At the r²SCAN level, the tetragonal Ge3 Mo4 V1 (110) surface (space group #140) (remark: on (110), with the saddle 0.29 eV below the gas) shows a r2SCAN NH₃(g) dissociative chemisorption barrier of 0.00 eV.